We ran GGA-PBEsol on Pd substituting for Ni (site 5 of 5) in CoNi5 [Amm2] (1 in 30) and found that its density of states within about 0.4 eV of the Fermi level is 1.415 states/eV per atom, its spin polarisation near the Fermi level is -72.29 %, its net spin moment of the cell is 29.72 μB and its largest spin moment on one atom is 1.810 μB. We ran GGA-PBEsol on the (11-20) surface of AgZnGa [P3m1, no. 156] (film 4.4 angstroms in thickness) and found that its work function is 4.39 eV. When an isolated sheet of Mo$_5$Se$_9$Te [Cm, no. 8] (N = 2 layers) is calculated with HSE06+D3(BJ) (remark: doubtful), the electron affinity is 4.10 eV. When Ba$_3$SrCa$_4$Sn$_4$ [Pm, no. 6] is calculated with AM05 (remark: doubtful: it includes the strain energy of another functional's geometry), the energy of mixing from BaCaSn and SrCaSn in the Pnma structure is 2.126 meV/atom. When the (10-10) surface of La$_2$Pd$_6$Al [P-3m1, no. 164] (film 19.8 angstroms in thickness) is calculated with GGA-PBEsol, the density of states within about 0.2 eV of the Fermi level is 0.350 states/eV per atom. We ran MEAM (force field) on the (10-10) surface of FePt$_5$ [P-62m, no. 189] (film 16.5 angstroms in thickness) and found that its surface energy is 2.35 J/m2. When vanadium incorporated on the In sublattice (site 2 of 2) in Ti$_2$In$_5$ [P4/mbm, no. 127] (on 1 of 20 sublattice sites) is calculated with HSE, the density of states within about 0.4 eV of the Fermi level is 0.324 states/eV per atom, the spin polarisation near the Fermi level is -5.22 %, the net spin moment of the cell is 2.72 μB and the largest spin moment on one atom is 2.711 μB. We ran SevenNet-0 (machine-learned potential) on Ti5Ni3 [P4/mmm] (remark: without LO-TO splitting) and found that its top optical phonon is 252 cm-1. When Hf$_2$TaNb$_3$N$_6$ [P3m1, no. 156] is calculated with HSE, the density of states within about 0.4 eV of the Fermi level is 0.187 states/eV per atom. We ran HSE on the (100) surface of Mn2CrCGe [I4/mcm] (5.2 Å film) (remark: doubtful: it includes the strain energy of another functional's geometry) and found that its surface energy is 1.33 J/m2. When a Mg$_{In}^{0}$ center in MgInCl$_3$ [Pm-3m, no. 221] (simulation box of 40 atoms) is calculated with r2SCAN+rVV10 (remark: doubtful: the cell's symmetry or starting geometry may have kept it from a lower structure), the net spin moment of the cell is 1 μB and the largest spin moment on one atom is 0.691 μB. When Ca substituting for Sr in Sr2Al3Sn [R-3m] (1 in 8) is calculated with SG4, the density of states within about 0.4 eV of the Fermi level is 0.425 states/eV per atom. We ran OFR2 on a neutral Ga-on-Te antisite (next to 1 Ga and 5 In) in In5Ga3Te8 [I4/mmm] (32-atom cell) and found that its density of states within about 0.4 eV of the Fermi level is 0.387 states/eV per atom. When InGa$_3$PSb$_3$ [Amm2, no. 38] is calculated with HSE, the volume is 28.0 Å³/atom. When HfZr$_3$InBi [Amm2, no. 38] is calculated with SevenNet-0 (machine-learned potential), the energy of mixing from Hf4InBi and Zr4InBi in the Cmmm structure is -2.004 meV/atom. We ran DFT-LDA on a neutral Ge vacancy (site 4 of 5) in Ge5Si7C4 [P1] (32-atom cell) and found that its density of states within about 0.4 eV of the Fermi level is 0.166 states/eV per atom. We ran HSE on the (10-10) surface of Y3Pt2AuZn3 [P-62m] (18.9 Å film) and found that its theoretical band gap is 0.00 eV. When the (110) surface of NiAlS$_2$ [I-42d, no. 122] (film 3.7 angstroms in thickness) is calculated with r²SCAN, the electron affinity is 4.66 eV. When the (001) surface of In3Te [Pnma] (16.1 Å film) is calculated with PET-OMAD-S (machine-learned potential), the surface energy is 0.30 J/m2. We ran HSE on a N$_{C}$ center (site 1 of 4) in SnSi$_7$C$_8$ [C2, no. 5] (on 1 of 24 sublattice sites) (remark: doubtful: the cell isn't fully relaxed) and found that its substitution energy is -0.03 eV. When the (10-10) surface of Sc$_3$Pd$_2$In$_3$ [P-62m, no. 189] (film 12.8 angstroms in thickness) is calculated with GGA-PBEsol, the work function is 3.67 eV. When Au substituting for Rh in IrRh3 [Pm-3m] (1 in 24) is calculated with r2SCAN+rVV10, the density of states within about 0.4 eV of the Fermi level is 1.218 states/eV per atom. We ran r²SCAN on Sr2ScRuO6 [R-3] (remark: not the ground state) and found that its lattice constant a is 5.658 Å and its lattice constant c is 13.71 Å. When BaSrPt$_4$GeSb$_3$ [I2$_1$2$_1$2$_1$, no. 24] is calculated with r²SCAN, the mean distance from Sr to its 18 nearest neighbours is 3.578 Å.